PbO, sheet, +3% biaxial strain in its plane by PET-OMat-S (machine-learned potential) → energy relative to the unstrained cell 12.06 meV/atom, mean in-plane stress, positive in tension 1.458 N/m
BaMg2PAs [P4mm] by hybrid DFT (HSE06) → calculated smallest direct gap 1.914 eV
ScY6Li [#187] by DFT (r2SCAN) → density of states within about 0.2 eV of the Fermi level 1.756 states/eV per atom
FeTaO4 [#35] by hybrid DFT (HSE06) (remark: not the ground state) → largest spin moment on one atom 4.264 μB; vs experiment: FeTaO4 (P42/mnm): ordered moment = 2.96 μB (for Fe, 77 K)